Computed values

## rhombohedral silver indium disulfide (space group No. 166)
r2SCAN results
mean on site force constant (Ag): 29 N/m
mean on site force constant (In): 112 N/m
mean on site force constant (S): 86 N/m

## orthorhombic bismuth(III) fluoride
r2SCAN results
mean on site force constant (Bi): 186 N/m
mean on site force constant (F): 74 N/m

## lithiowodginite (LiTa$_3$O$_8$)
r2SCAN results
mean on site force constant (Li): 33 N/m
mean on site force constant (Ta): 526 N/m
mean on site force constant (O): 244 N/m

## tetragonal tricopper silicide (space group No. 139)
r2SCAN results
mean on site force constant (Cu): 112 N/m
mean on site force constant (Si): 111 N/m